{"compound": "intermetallic FeIr2Pt", "space_group": "P2/m", "method": "r2SCAN meta-GGA", "formation energy per atom [eV atom⁻¹]": -0.1}
{"compound": "potassium radium copper sulfide (K3RaCu7S6)", "space_group": "C2/m", "method": "r2SCAN meta-GGA", "formation energy per atom [eV atom⁻¹]": -0.9}
{"compound": "Th3GeSe2", "space_group": "Immm", "method": "r2SCAN+rVV10", "formation energy per atom [eV atom⁻¹]": -1.5}
{"compound": "intermetallic YbTaRu2", "space_group": "P4/mmm", "method": "r2SCAN meta-GGA", "formation energy per atom [eV atom⁻¹]": -0.4}
{"compound": "K2ZnCl4", "space_group": "Pnma", "method": "r2SCAN+rVV10", "formation energy per atom [eV atom⁻¹]": -2.0}
{"compound": "La4N3F", "space_group": "Cmmm", "method": "r2SCAN meta-GGA", "formation energy per atom [eV atom⁻¹]": -1.9}
{"compound": "NaCa2PaSe4", "space_group": "P2/m", "method": "r2SCAN+rVV10", "formation energy per atom [eV atom⁻¹]": -1.9}
{"compound": "C8H8BrNO2", "space_group": "P2_1/c", "method": "r2SCAN+rVV10", "formation energy per atom [eV atom⁻¹]": -0.2}
{"compound": "thallium lanthanum uranium sulfide (Tl3La2US6)", "space_group": "C2/m", "method": "r2SCAN+rVV10", "formation energy per atom [eV atom⁻¹]": -1.6}
{"compound": "Na2TlMnO4", "space_group": "P2/m", "method": "r2SCAN+U", "formation energy per atom [eV atom⁻¹]": -1.6}
{"compound": "zinc vanadium fluoride (ZnVF6)", "space_group": "C2/m", "method": "r2SCAN+U", "formation energy per atom [eV atom⁻¹]": -2.9}
{"compound": "ZrCoSiH", "space_group": "P4/nmm", "method": "r2SCAN meta-GGA", "formation energy per atom [eV atom⁻¹]": -0.7}
{"compound": "intermetallic Sc4CuZn", "space_group": "P4/mmm", "method": "r2SCAN meta-GGA", "formation energy per atom [eV atom⁻¹]": -0.2}
{"compound": "francium lithium lead oxide (FrLiPbO3)", "space_group": "P2_1/m", "method": "r2SCAN meta-GGA", "formation energy per atom [eV atom⁻¹]": -1.4}
{"compound": "rubidium mercury uranium iodide (Rb2Hg2UI6)", "space_group": "C2/m", "method": "r2SCAN+rVV10", "formation energy per atom [eV atom⁻¹]": -1.0}
{"compound": "barium neptunium hafnium oxide (Ba2NpHfO6)", "space_group": "C2/m", "method": "r2SCAN+U", "formation energy per atom [eV atom⁻¹]": -3.6}
{"compound": "Ta4NiGe", "space_group": "P4/mcc", "method": "r2SCAN meta-GGA", "formation energy per atom [eV atom⁻¹]": -0.3}
{"compound": "intermetallic Ti6Pd5Al", "space_group": "Immm", "method": "r2SCAN meta-GGA", "formation energy per atom [eV atom⁻¹]": -0.5}
{"compound": "intermetallic Ru2PdAl3", "space_group": "Cmmm", "method": "r2SCAN meta-GGA", "formation energy per atom [eV atom⁻¹]": -0.9}
{"compound": "Tm2Au2In", "space_group": "P4/mbm", "method": "r2SCAN meta-GGA", "formation energy per atom [eV atom⁻¹]": -0.9}
{"compound": "intermetallic La3CoIn", "space_group": "C2/m", "method": "r2SCAN meta-GGA", "formation energy per atom [eV atom⁻¹]": -0.2}
{"compound": "barium strontium rhodium oxide (Ba3SrRh2O9)", "space_group": "P-3m1", "method": "r2SCAN meta-GGA", "formation energy per atom [eV atom⁻¹]": -2.1}
{"compound": "bismuth zinc palladium oxide (Bi2ZnPdO6)", "space_group": "R3", "method": "r2SCAN meta-GGA", "formation energy per atom [eV atom⁻¹]": -1.1}
{"compound": "potassium magnesium gold selenide (KMgAuSe2)", "space_group": "Cmme", "method": "r2SCAN+rVV10", "formation energy per atom [eV atom⁻¹]": -1.1}
{"compound": "Y6AsP3Se2", "space_group": "C2/m", "method": "r2SCAN meta-GGA", "formation energy per atom [eV atom⁻¹]": -2.0}
{"compound": "POF", "space_group": "P2_1", "method": "r2SCAN+rVV10", "formation energy per atom [eV atom⁻¹]": -2.0}
{"compound": "rubidium gold sulfide (RbAuS3)", "space_group": "C2/c", "method": "r2SCAN+rVV10", "formation energy per atom [eV atom⁻¹]": -0.5}
{"compound": "thallium calcium gallium oxide (TlCaGaO4)", "space_group": "Cmcm", "method": "r2SCAN meta-GGA", "formation energy per atom [eV atom⁻¹]": -1.9}
{"compound": "intermetallic Ag5Au2Zn", "space_group": "Pbam", "method": "r2SCAN meta-GGA", "formation energy per atom [eV atom⁻¹]": -0.1}
{"compound": "barium strontium vanadium sulfide (BaSrVS4)", "space_group": "P2_1/m", "method": "r2SCAN+rVV10", "formation energy per atom [eV atom⁻¹]": -1.9}
{"compound": "intermetallic Sr5Al", "space_group": "C2/m", "method": "r2SCAN meta-GGA", "formation energy per atom [eV atom⁻¹]": 0.0}
{"compound": "strontium rhodium silicide (SrRh6Si4)", "space_group": "P-6m2", "method": "r2SCAN meta-GGA", "formation energy per atom [eV atom⁻¹]": -0.9}